[rev-vdW-DF2] CdCl2-type CoCl2 in R-3m, sheet, 2 layers: electron affinity (EA) = 6.27 eV